DFT results

r²SCAN+rVV10 with HSE06 band edges predicts that BP(110) [F-43m] with a NiSi<sub>2</sub>(110) [Fm-3m] overlayer (remark: this method failed a lab check: a barrier's change between two metals on one substrate) has an electron barrier of 1.21 eV and a hole barrier of 0.742 eV.
r²SCAN+rVV10 gives Fm-3m Al(100) on Fm-3m RbI(110), fit 3 (remark: this method failed a lab check: work of separation) a work of separation of 0.262 J/m².
r²SCAN+rVV10 gives Sr<sub>2</sub>Nb<sub>5</sub>O<sub>9</sub>(001) [P4/mmm]/NiSi(001) [Pnma], coincidence cell 2 a work of separation of 1.36 J/m², a shortest distance across of 1.73 Å and a contact potential of -3.03 eV.
r²SCAN+rVV10 with HSE06 band edges gives AlSb(100) [F-43m] with an YSe(100) [Fm-3m] overlayer (remark: this method failed a lab check: a barrier's change between two metals on one substrate) an electron barrier of 0.843 eV and a hole barrier of 0.711 eV.
r²SCAN+rVV10 predicts that Pm-3m YB6(110) on P63/mmc Ru(0001), fit 2 has a work of separation of 3.92 J/m², a shortest distance across of 2.06 Å and a contact potential of 0.452 eV.
r²SCAN+rVV10 predicts that P4/nmm LaCuOSe(100) on I4/m Ba2CaWO6(110) has a work of separation of 1.43 J/m², a shortest distance across of 1.93 Å and an interface dipole of 0.546 eV.
r²SCAN+rVV10 with HSE06 band edges predicts that MgO(100) [Fm-3m] grown on GeO<sub>2</sub>(100) [P4<sub>2</sub>/mnm] has a valence offset (film less substrate) of 0.263 eV and a conduction offset (film less substrate) of 3.21 eV.
r²SCAN+rVV10 predicts that GeSb<sub>2</sub>Te<sub>4</sub>(0001) [R-3m]/MoS<sub>2</sub>(0001) [P6<sub>3</sub>/mmc] has a work of separation of 0.285 J/m², a shortest distance across of 3.56 Å and an interface dipole of -0.151 eV.